rev-vdW-DF2 run on α-cristobalite SiO2(101) surface with 4.9 single silanol groups per nm², band of the antisymmetric deformation of CH3 bonded to N (12 modes per cell) at the reacting site before the step O-Mo(NMe2)3* → O-MoH(NMe2)2* + MeN=CH2 (earlier: Mo(NMe2)4 binds at O-H and loses NMe2 as HNMe2), cell covering 1.6 square nanometres (remark: such values missed their lab check in r2SCAN+rVV10) finished: harmonic wavenumber (intensity-weighted mean) = 1431 cm-1
r2SCAN+rVV10 run on OH-covered monoclinic HfO2(-111) (2.3 terminal OH nm⁻², 2.3 bridging OH nm⁻²), band of the C-H stretch of CH3 bonded to C (the higher in wavenumber of 2 such; one mode per cell) at the reacting site after the step O-H* + AlEt3 → O-AlEt2* + C2H6, cell covering 1.3 square nanometres (remark: such values missed their lab check in r2SCAN+rVV10; the product may have lower forms) finished: harmonic wavenumber = 3027 cm-1, anharmonic wavenumber (Morse estimate) = 2894 cm-1, harmonic wavenumber with D in place of H = 2224 cm-1